With DFT-PBE, we obtain for ordered Si₁.₅Ge₀.₅COS [P1, triclinic] an energy of mixing from Ge2COS and Si2COS in the Cc structure of 5.250 meV/atom.

With DFT-PBE, we obtain for ordered Si₀.₅Ge₁.₅COS [P1, triclinic] an energy of mixing from Ge2COS and Si2COS in the Cc structure of -11.20 meV/atom.